Calculated properties

compound  symmetry  system  theory  remark  result
Sr2IrN2  I4/mmm  neutral Ir vacancy, 25-atom supercell  hybrid DFT (HSE06)  -  DOS near EF (about ±0.4 eV) 0.332 states/eV per atom
Pd2AuTe6  P-31m  neutral H at an interstitial site, pure-element reservoirs, 27-atom supercell  DFT (r2SCAN)  doubtful: the cells may differ in a second way, such as a distortion that only some of them made, so their differences needn't come from the stated change  formation energy 0.80 eV